First-principles data

r2SCAN on r2SCAN+rVV10 geometries run on bare W(110) slab, S atom (bonded to H and C, and to 2 W of the surface) of intact adsorbed HexSH, coverage = 0.88/nm2 (remark: at best metastable, as a reacted form is lower) finished: Bader charge of S (ground state) = -0.28 e, Bader charge of S (with the core hole, counting its charge) = -0.41 e, adsorbate's gain of Bader electrons with the core hole (which overstates the charge transfer) = 0.76
r2SCAN+rVV10 run on amorphous HfO2 film surface with an areal OH density of 6.7/nm², bis(ethylcyclopentadienyl)ruthenium adsorbed, slab cell with a surface area of 1.19 nm² (remark: crowded by its periodic images; one patch of a glass that a learned potential made) finished: change in the cell's dipole moment on adsorption (positive if its positive end points outward) = 0.04 e Å, zero-point correction to the adsorption energy = 0.02 eV, harmonic entropy of adsorption (250 °C, 1 bar) = -185 J/(mol K)
r2SCAN meta-GGA run on amorphous indium gallium zinc oxide with an atomic ratio of In:Ga:Zn = 4:2:3, In atom (bonded to 5 O; 3.76 Å from the defect) at an O vacancy (charge +2; the missing O was bonded to 1 Ga and 2 Zn; nearest metals Zn at 2.0 Å, Ga at 2.1 Å, Zn at 2.3 Å, In at 3.5 Å and Ga at 3.6 Å) (remark: such values missed their lab check, which had only other elements; a learned potential made the glass) finished: quadrupole coupling C_Q of ¹¹⁵In = 265 MHz, field-gradient asymmetry η = 0.75
DFT (PBEsol) run on β-Si3N4(0001) covered with NH2 (6.0 nm⁻²) and NH (6.0 nm⁻²), band of the antisymmetric C-H stretch of CH3 bonded to Si (4 modes per cell) at the reacting site after the step N-H* + SiMe3(NMe2) → N-SiMe2(NMe2)* + CH4, A_cell = 1.5 nm² (remark: not checked against measurements; the product may have lower forms) finished: infrared intensity (per cell, field normal to the surface) = 9.6 km/mol
HISS run on c-Si, B-vacancy complex (BSi–VSi), net spin moment: 0 μB for charge +1, 1 μB for charge 0 (remark: such values missed their lab check) finished: relaxation energy (charge +1, from the geometry of charge 0) = 0.22 eV, Huang Rhys factor (charge +1, from the geometry of charge 0) = 16, effective phonon energy (charge +1, along the +1/0 configuration coordinate) = 14 meV, relaxation energy (charge 0, from the geometry of charge +1) = 0.10 eV, Huang Rhys factor (charge 0, from the geometry of charge +1) = 7.6, effective phonon energy (charge 0, along the +1/0 configuration coordinate) = 13 meV
ωB97M-V//r2SCAN+rVV10 with a CCSD(T) cluster correction run on Si(110) surface with its remaining dangling bonds terminated by H, reaction GeH3* → GeH* + H2(g) (elimination from an adsorbed fragment; the group's H leaves with one of its own H atoms) at two bonded surface atoms (Ge-GeH3 and Ge-H), lateral cell area of 1.25 nm² (remark: not checked against measurements; the surface rearranged as it relaxed) finished: reaction energy (to the separated products) = 1.58 eV, reaction energy (to the adsorbed products, before desorption) = 1.47 eV, desorption energy of the gaseous product = 0.11 eV
HSE06 hybrid DFT run on V_O with added N near the a-SiO2/a-InGaZnO4 interface, in the amorphous SiO2, 0.3 Å away from interface 1 (remark: one site in one model) finished: net spin moment (charge state +2) = 1 μB, length of the N atom's shortest bond, to O (charge state +2) = 1.306 Å, intrinsic atomic orbital (IAO) charge of the N atom (charge state +2) = -0.50 e, largest Hirshfeld spin of one atom, on O (charge state +2) = 0.46 μB
rev-vdW-DF2 run on 1L-SnSe2 on polar 1L-In2S3 (α-In2Se3 type), commensurate 1×1/1×1 heterobilayer, strain applied to the polar layer, whose dipole points at SnSe2 on its 4-fold coordinated face (remark: not checked against measurements) finished: valence band offset (SnSe2's edge minus the polar layer's) = -0.449 eV, valence band edge of SnSe2 relative to the vacuum below the polar layer = -7.573 eV, conduction band edge of SnSe2 relative to the vacuum below the polar layer = -6.850 eV
rev-vdW-DF2//r2SCAN+rVV10 run on CF4 on α-cristobalite SiO2 (101) with 4.9 CH3 groups bonded to Si per square nanometre, non-dissociative adsorption, θ = 0.61 nm⁻² (remark: not checked against measurements) finished: adsorption energy (negative if bound) = -0.13 eV
LAK on r2SCAN geometries run on amorphous InGaZnO4 with a low mass density of 4.75 g cm⁻³, Ga atom (neighbours O at 1.83, 1.85 and 1.86 Å; H at 1.69 Å; nearest metal In at 2.97 Å; 1.69 Å from the defect) at an O vacancy holding two H (charge +2; as one H on metal and a hydroxyl; the missing O was bonded to 2 In, 1 Ga and 1 Zn; nearest metals Ga at 1.9 Å, In at 2.2 Å, In at 2.6 Å, Zn at 2.6 Å and Zn at 3.5 Å) (remark: such values missed their lab check; a learned potential made the glass) finished: quadrupole coupling C_Q of ⁷¹Ga = 15.5 MHz, field-gradient asymmetry η = 0.20
DFT-LDA run on layered hexagonal AlN doped with 33.3 cat% In, held flat, on a wurtzite-phase (0001) template at +3% epitaxial strain, single quasirandom Al32In16N48 supercell (remark: the same calculation in HSE06 missed its lab check) finished: calculated band gap (counting any defect levels) = 1.75 eV
r2SCAN meta-GGA run on amorphous indium gallium zinc oxide with an atomic ratio of In:Ga:Zn = 2:2:1, O atom (bonded to 3 In and 1 Zn; 3.79 Å from the defect) at interstitial H (charge +1; as a hydroxyl; nearest metals In at 2.4 Å, In at 2.6 Å, Ga at 2.7 Å, In at 3.1 Å and In at 3.3 Å) (remark: not checked against measurements; a learned potential made the glass; includes a lasting rearrangement of the glass; without the cell's charged background, about 0.2 eV higher per unit of positive charge; with the core hole its sign may differ) finished: initial-state O 1s binding-energy shift (relative to its element's mean in the defect-free film) = 0.20 eV, initial-state O 1s binding-energy shift (relative to the same atom without the defect) = 0.03 eV
r2SCAN on rescaled PBEsol geometries run on cubic Pt (space group Fm-3m, cubic), freestanding (111) thin film (t = 4.98 nm), 22 atomic layers thick, [1-21] transport direction, T = 300 K (remark: not checked against measurements) finished: ballistic conductance per width = 112 G₀/nm, ballistic conductance per cross-sectional area = 1.73 ×10¹⁵ S/m², ratio to the bulk's ballistic conductance per area = 0.838, ratio to the bulk's conductivity (at the same constant relaxation time) = 0.734
PBEsol on r2SCAN+rVV10 geometries run on shorted PbTiO3-based FeCAP (P4mm phase, (001) orientation) with Pt(001) electrodes, 17 cation planes thick, ending in PbO, fcc Pt strained to fit the film, abrupt single-domain model, with Ca in place of all the outermost cations at its top interface, polarized toward the top interface (remark: the same calculation in HSE06 missed its lab check; carriers spilled into the film in r2SCAN+rVV10, so barriers and fields reflect a pinned band edge, not the interface) finished: electron barrier (interface that the polarization points away from) = 0.88 eV, electron barrier (interface that the polarization points toward) = -0.36 eV, hole barrier (interface that the polarization points away from) = 0.73 eV, hole barrier (interface that the polarization points toward) = 1.96 eV
PBEsol + non-self-consistent spin-orbit coupling on rescaled r2SCAN geometries run on cubic RhSi (space group P213, cubic), isolated [100] nanowire with a diameter of 0.46 nm, made, 6-atom Rh3Si3 repeat unit, axial transport at 300 K (remark: not checked against measurements; partly reconstructed from the ideal cut) finished: ballistic conductance (Fermi level shifted by -0.2 eV) = 2.78 G₀, ballistic conductance (Fermi level shifted by -0.1 eV) = 2.99 G₀, ballistic conductance (Fermi level shifted by +0.1 eV) = 3.02 G₀, ballistic conductance (Fermi level shifted by +0.2 eV) = 3.70 G₀
optB88-vdW//rev-vdW-DF2 run on SiClCH3(ads) on Co(0001) (remark: the same calculation in rev-vdW-DF2 missed its lab check) finished: formation energy (against CH4(g), SiH4(g), HCl(g) and H2(g)) = -1.86 eV